ScInSnTe4, two-dimensional structure by vdW-DF-cx (remark: doubtful) → vacuum work function 4.8 eV
GeSeTe, sheet, -0.5% biaxial strain in its plane by MS2 (remark: doubtful) → vacuum work function 5.1 eV
WSnSeS3, sheet by LDA (remark: doubtful) → vacuum work function 5.7 eV
CuCl2, two-dimensional structure, ΔL/L_0 = +2.4% along the in-plane direction orthogonal to a shortest lattice vector, other dimensions clamped by LDA (remark: doubtful) → vacuum work function 6.8 eV
NbSnSe4, sheet by LDA → vacuum work function 5.7 eV
ReMoS4, two-dimensional structure, biaxially strained in plane by +3% by PBEsol → vacuum work function 4.4 eV
WMoTe4, sheet by optB88-vdW → vacuum work function 4.7 eV
NbSn2S6, two-dimensional structure by PBEsol → vacuum work function 5.7 eV
MoTi2S6, two-dimensional structure by HSE06 (remark: doubtful: this k-mesh is coarse for a metal) → vacuum work function 5.9 eV
MoTe2, two-dimensional structure by LDA → vacuum work function 4.8 eV
ReWS4, two-dimensional structure by r²SCAN (remark: doubtful) → vacuum work function 4.2 eV
MoNbS4, two-dimensional structure by LDA → vacuum work function 6.3 eV
WReSeS3, sheet, -1% uniaxial strain along a shortest lattice vector by LDA (remark: doubtful) → vacuum work function 4.4 eV
InC12, two-dimensional structure by WC (remark: doubtful) → vacuum work function 3.6 eV
SnGeBi4Se8, two-dimensional structure by vdW-DF3-opt2 (remark: doubtful) → vacuum work function 5.8 eV
H2CoO2, two-dimensional structure, magnetic ordering: UUD by mBEEF → vacuum work function 2.3 eV
NbWTe4, sheet, +1% uniaxial strain in its plane, at right angles to a shortest lattice vector by WC → vacuum work function 5.0 eV
AgF, two-dimensional structure, biaxially strained in plane by -1% by PBEsol → vacuum work function 7.6 eV